First-principles data

A Ga atom (bonded to 4 O; 3.92 Å from the defect) at an O vacancy (charge 0; the missing O was bonded to 1 Ga and 3 Zn; nearest metals Zn at 1.7 Å, Ga at 1.8 Å, Zn at 2.2 Å, Zn at 3.3 Å and Zn at 3.5 Å) in low-density amorphous structure of InGaZnO₄ at 5.53 grams per cubic centimetre was studied in LAK on r2SCAN geometries (remark: such values missed their lab check; a learned potential made the glass), where its ⁷¹Ga quadrupolar coupling constant C_Q equals 21.6 MHz.